r2SCAN meta-GGA gives MgCu2ZnGe2 (space group P4/nmm) a total magnetic moment per atom of 0.00 μB per atom.
r2SCAN meta-GGA gives Li3Pt3H4 (space group Pmmm) a total magnetic moment per atom of 0.00 μB per atom.
r2SCAN+rVV10 gives Cs2BaSnTe4 (space group I-42m) a total magnetic moment per atom of 0.00 μB per atom.
r2SCAN meta-GGA gives Ni2BeSi (space group Fm-3m) a total magnetic moment per atom of 0.00 μB per atom.